{"formula": "CdAuF5", "sg": "P-1", "case": "under biaxial strain of -1.5% in the (001) plane", "xc": "GW (G0W0@HSE06)", "theoretical energy gap [eV]": 6.68}
{"formula": "SrCu2O3", "sg": "Pmmn", "case": "uniaxial strain ∥ [001]: -3%", "xc": "HSE", "mean density of states in a window of roughly ±0.4 eV centred on EF [states/eV per atom]": 0.203}
{"formula": "Sr2IrInO6", "sg": "C2/m", "case": "under biaxial strain of -0.75% in the (001) plane", "xc": "r²SCAN", "average volume per atom [Å³/atom]": 13.1}
{"formula": "D022 VPt3", "sg": "I4/mmm", "observed": "VPt3 (phase not stated): ordered moment = 1 μB (for V, 1.7 K, atomically ordered)", "xc": "rev-vdW-DF2", "mean density of states in a window of roughly ±0.2 eV centred on EF [states/eV per atom]": 0.955, "average Fermi velocity [10⁵ m/s]": 3.041, "spin polarisation in the vicinity of the Fermi level [%]": 28.51, "maximum local spin moment [μ_B]": 0.563}